Computed values

We ran r2SCAN on S substituting for Sc at the coincidence interface of Al3Sc(111) with Ta-terminated WC-type TaN(0001) (most stable site, one solute atom per 0.87 nm², matched at 1:4 surface cells, rotated by 0°, TaN strained by -1.6% and -1.6%) (remark: an idealized interface, with no sites tried inside the TaN) and found that its nearest Ta neighbor distance of the S solute is 2.44 Å, its nearest Al neighbor distance of the S solute is 2.95 Å, its nearest N neighbor distance of the S solute is 3.22 Å, its Bader charge of solute S is -1.31 e and its Voronoi volume of the S solute is 16.7 Å³.